Calculated properties

## Ba2Bi2NiO6 in Ccc2
r²SCAN+U results
mean atomic volume: 18.3 Å3/atom